Cu2HO5V [P212121, orthorhombic] was studied in r2SCAN, where its electron effective mass equals 23.00 m_e. Within r2SCAN, cesium cerium palladium fluoride (Cs2CePd3F12) [R-3m, rhombohedral] is found to have an electron effective mass of 28.00 m_e. Within r2SCAN, Sr7Y6SeF30 [R-3] is found to have an electron effective mass of 23.00 m_e. palladium neptunium iodide (PdNpI6) [C2/m, monoclinic] was studied in r2SCAN+rVV10, where its electron effective mass equals 1.70 m_e. Bi2OSF2 [Pmc21] was studied in r2SCAN+rVV10, where its electron effective mass equals 0.74 m_e. Within r2SCAN+rVV10, AtBr2Tl3 [Immm, orthorhombic] is found to have an electron effective mass of 0.31 m_e. AgPRb2Se4 [P-1, triclinic] was studied in r2SCAN+rVV10, where its electron effective mass equals 0.57 m_e. Within r2SCAN+rVV10, C12H9F6N4P [P21] is found to have an electron effective mass of 4.70 m_e. rubidium sodium gold fluoride (Rb2NaAuF6) [I4/m, tetragonal] was studied in r2SCAN, where its electron effective mass equals 9.70 m_e. RhP3O9 [P-1] was studied in r2SCAN, where its electron effective mass equals 9.30 m_e. Within r2SCAN, strontium copper indium sulfide (SrCuInS3) [Cmcm, orthorhombic] is found to have an electron effective mass of 0.29 m_e. Within r2SCAN+rVV10, As4Ba9S15 [R3m, rhombohedral] is found to have an electron effective mass of 1.40 m_e.